First-principles data

r²SCAN gives Cr4B3N (Cmcm) a shear modulus of 212 GPa and a Young's modulus of 507 GPa.
HSE gives triclinic CH3NH3TlGe2Cl6 (#1) a theoretical band gap of 3.04 eV.
r²SCAN gives the (20-21) surface of CoSn (P6/mmm) a work function of 4.41 eV.
r²SCAN gives tetragonal Mn2Co2NiRhSn2 (#115) a bulk modulus of 164 GPa.